compound & space group & theory & result \\
\hline
CLiNO & #160 & the Bethe-Salpeter equation (on r2SCAN's bands) & first bright exciton's total oscillator strength 0.54 per nm³; oscillator strength of the first bright exciton along its strongest polarization direction 0.8 per nm³; singlet–triplet exchange splitting of the lowest exciton 850.8 meV \\
TlAs4O6Br & P6/mmm & the Bethe-Salpeter equation (on r2SCAN's bands) & first bright exciton's total oscillator strength 6.21 per nm³; singlet–triplet exchange splitting of the lowest exciton 493.2 meV; oscillator strength of the first bright exciton along its strongest polarization direction 9.3 per nm³; BSE binding energy of the lowest singlet exciton 0.600 eV; energy of the first bright exciton relative to the lowest singlet exciton 0.000 meV \\
WSCl4 & P-1 & the Bethe-Salpeter equation (on r2SCAN's bands) & first bright exciton's total oscillator strength 0.26 per nm³; singlet–triplet exchange splitting of the lowest exciton 173.1 meV; BSE binding energy of the lowest singlet exciton 1.489 eV; energy of the first bright exciton relative to the lowest singlet exciton 797 meV \\
ClF$_4$H$_4$K & #125 & the Bethe-Salpeter equation (on r2SCAN's bands) & first bright exciton's total oscillator strength 2.73 per nm³; singlet–triplet exchange splitting of the lowest exciton 291.0 meV; oscillator strength of the first bright exciton along its strongest polarization direction 4.1 per nm³; BSE binding energy of the lowest singlet exciton 2.017 eV; energy of the first bright exciton relative to the lowest singlet exciton 0.000 meV; energy of the first non-dark singlet exciton relative to the lowest singlet 0.000 meV \\
Ag$_2$AsF$_5$O & #44 & the Bethe-Salpeter equation (on r2SCAN's bands) & first bright exciton's total oscillator strength 0.11 per nm³; singlet–triplet exchange splitting of the lowest exciton 402.9 meV; oscillator strength of the first bright exciton along its strongest polarization direction 0.3 per nm³; BSE binding energy of the lowest singlet exciton 1.329 eV; energy of the first bright exciton relative to the lowest singlet exciton 244 meV; energy of the first non-dark singlet exciton relative to the lowest singlet 0.000 meV \\
KSb3O4Cl2 & Amm2 & the Bethe-Salpeter equation (on r2SCAN's bands) & first bright exciton's total oscillator strength 0.21 per nm³; singlet–triplet exchange splitting of the lowest exciton 177.2 meV; oscillator strength of the first bright exciton along its strongest polarization direction 0.6 per nm³; BSE binding energy of the lowest singlet exciton 0.323 eV; energy of the first bright exciton relative to the lowest singlet exciton 0.000 meV; energy of the first non-dark singlet exciton relative to the lowest singlet 0.000 meV \\
K2Ge3O7 & P42/mnm & the Bethe-Salpeter equation (on r2SCAN's bands) & first bright exciton's total oscillator strength 0.29 per nm³; singlet–triplet exchange splitting of the lowest exciton 197.3 meV; oscillator strength of the first bright exciton along its strongest polarization direction 0.4 per nm³; BSE binding energy of the lowest singlet exciton 0.971 eV; energy of the first bright exciton relative to the lowest singlet exciton 11 meV; energy of the first non-dark singlet exciton relative to the lowest singlet 11 meV \\
Cs2AuOH & P21/m & the Bethe-Salpeter equation (on r2SCAN's bands) & first bright exciton's total oscillator strength 1.94 per nm³; singlet–triplet exchange splitting of the lowest exciton 663.0 meV; oscillator strength of the first bright exciton along its strongest polarization direction 5.8 per nm³; BSE binding energy of the lowest singlet exciton 0.776 eV; energy of the first bright exciton relative to the lowest singlet exciton 0.000 meV \\
Sr3Zr2O7 & I4/mmm & the Bethe-Salpeter equation (on r2SCAN's bands) & first bright exciton's total oscillator strength 0.12 per nm³; singlet–triplet exchange splitting of the lowest exciton 4.5 meV; oscillator strength of the first bright exciton along its strongest polarization direction 0.2 per nm³; BSE binding energy of the lowest singlet exciton 0.396 eV; energy of the first bright exciton relative to the lowest singlet exciton 106 meV; energy of the first non-dark singlet exciton relative to the lowest singlet 89 meV \\
zircon-type CaCrO$_4$ & - & the Bethe-Salpeter equation (on r2SCAN's bands) & first bright exciton's total oscillator strength 0.27 per nm³; singlet–triplet exchange splitting of the lowest exciton 432.2 meV; oscillator strength of the first bright exciton along its strongest polarization direction 0.8 per nm³; BSE binding energy of the lowest singlet exciton 2.035 eV; energy of the first bright exciton relative to the lowest singlet exciton 528 meV; energy of the first non-dark singlet exciton relative to the lowest singlet 528 meV \\
cotunnite-type Br$_2$Pb & #62 & the Bethe-Salpeter equation (on r2SCAN's bands) & first bright exciton's total oscillator strength 2.30 per nm³; singlet–triplet exchange splitting of the lowest exciton 90.3 meV; BSE binding energy of the lowest singlet exciton 0.286 eV; energy of the first bright exciton relative to the lowest singlet exciton 0.000 meV \\
KPN2 & I-42d & the Bethe-Salpeter equation (on r2SCAN's bands) & first bright exciton's total oscillator strength 2.08 per nm³; singlet–triplet exchange splitting of the lowest exciton 89.4 meV; oscillator strength of the first bright exciton along its strongest polarization direction 3.1 per nm³; BSE binding energy of the lowest singlet exciton 0.440 eV; energy of the first bright exciton relative to the lowest singlet exciton 0.000 meV; energy of the first non-dark singlet exciton relative to the lowest singlet 0.000 meV \\
Ba$_2$O$_9$P$_2$Te & #2 & the Bethe-Salpeter equation (on r2SCAN's bands) & first bright exciton's total oscillator strength 0.32 per nm³; singlet–triplet exchange splitting of the lowest exciton 555.8 meV; oscillator strength of the first bright exciton along its strongest polarization direction 1.0 per nm³; BSE binding energy of the lowest singlet exciton 0.945 eV; energy of the first bright exciton relative to the lowest singlet exciton 32 meV; energy of the first non-dark singlet exciton relative to the lowest singlet 32 meV \\